TiTa$_{8}$ (space group I4/mmm) | r²SCAN+rVV10 (remark: the magnetic order is undecided) | net spin moment 0.00 Bohr magnetons per atom